r2SCAN with HSE06 band edges gives Au at an interstitial site (Au_i) in low quartz (silicon(IV) oxide) (remark: a lower state may be missing; the carriers may be the host's own; a charge may not be stable; a further charge may be stable) a most positive thermodynamically stable charge state of 2 e.
rev-vdW-DF2 predicts that atomic O adsorbed on bare Ag(111) (coverage 0.87 per nm²) has a min. d(O–Ag), adsorbate O to surface Ag of 2.13 Å.
r2SCAN+rVV10 predicts that the reaction Hf* + F* + Hacnac(g) → Hf(acnac)* + HF(g) (acnac = 4-iminopent-2-en-2-olate) at a top Hf atom (originally bonded to 6 F) on HfF4(100) (simulation cell with a 1.52 nm² cross-section parallel to the surface) (remark: not checked against measurements) has an energy change on ligand uptake of -1.18 eV.
r2SCAN+rVV10 gives the reaction HfCl4 → HfCl3* + Cl* at a full inhibitor layer of 1-hexene (bound by BuCHCH2 → C6H11* + ½ H2; 3.4 per nm²), less one molecule per cell, on bare W(110) (1.48 nm² cell) (remark: not checked against measurements; the inhibitors move aside, over an unknown barrier; the top may be a constrained point on the way into the layer) a ΔE_TS (vs. separated reactants) of -0.55 eV and a change in transition-state energy due to the inhibitor (inhibited − uninhibited, most favorable site on each) of 2.47 eV.
LAK with a full core hole on r2SCAN geometries predicts that an O atom (neighbours Ga at 1.84 Å (which has 4 O), Ga at 1.84 Å (4 O), In at 2.08 Å (5 O)) in a-InGaO (In:Ga = 1:1) (pristine, quenched model 4, 1 eV broadening, energies calibrated against the measured ZnO peak) (remark: such values missed their lab check; a learned potential made the glass) has an O K-edge absorption onset at a cross section of 0.25 Mb of 532.87 eV, an absorption-weighted mean photon energy ⟨E⟩ at the O K edge from 528 to 548 eV of 538.60 eV, a position of the 1st of 2 absorption peaks at the O K edge of 534.8 eV and an O K-edge absorption peak energy (2nd of 2 peaks) of 540.1 eV.
r2SCAN+rVV10 predicts that Sc-doped wurtzite AlN (25% of cations replaced), dopants in full columns along [0001] (unstrained Al36Sc12N48 supercell) (remark: this method missed its lab check) has a kt² of 15.2 %.
HSE06 (partly with r2SCAN force constants) + T-matrix and Boltzmann transport predicts that Pd replacing C (PdC) in 3C-carborundum (q = +2, without phonon-carrier scattering) (remark: the same calculation in r2SCAN missed its lab check on dopants that give free carriers; the defect's scattering is probably a little low; may not be converged in the phonon mesh; from a small supercell, whose images affect the defect strongly) has a lattice thermal conductivity (LTC) with 1 × 10^17 defects/cm^3 at T = 300 K of 538 W m-1 K-1, a lattice thermal conductivity at 300 K for a defect concentration of 1 × 10¹⁸ cm⁻³ of 523 W m-1 K-1, a κ_lat(300 K) at a defect concentration of 1×10¹⁹ cm⁻³ of 435 W m-1 K-1 and a lattice thermal conductivity (LTC) with 1 × 10^20 defects/cm^3 at T = 300 K of 201 W m-1 K-1.
DD-PBE0 on HSE06 geometries predicts that a vacancy of Al next to a vacancy of O in θ-Al2O3 in C2/m (charge +1, spin 1, on the Al site with 4 O at a mean 1.77 Å and the O site with 3 Al at a mean 1.83 Å, about C1 symmetry, nucleus: O with 3 Al at 1.79 to 1.94 Å, 4.8 Å from the atom with the most spin) has an isotropic ¹⁷O HFCC of -28.3 MHz, an electron–nuclear dipolar coupling constant T for ¹⁷O (A∥ = A_iso + 2T) of -40.1 MHz, a ¹⁷O C_Q of -6.94 MHz and a site spin magnetisation (Voronoi-cell integration) of 0.485 electrons.